Within DFT (r2SCAN), a Cd2Ge2AsP3(31-1) slab (C2, no. 5) is found to have a surface energy of 0.76 J/m².